LAK on r2SCAN geometries predicts that a Ga atom (bonded to 5 O; to 4 O without the defect; 3.32 Å from the defect) at an O vacancy (charge 0; the missing O was bonded to 2 In and 1 Zn; nearest metals Zn at 1.6 Å, In at 1.9 Å, In at 1.9 Å, Ga at 3.3 Å and Zn at 3.6 Å) in InGaZnO4 (amorphous, quench rate = 3 K/ps) (remark: such values missed their lab check; a learned potential made the glass) has a ⁷¹Ga C_Q of -12.6 MHz.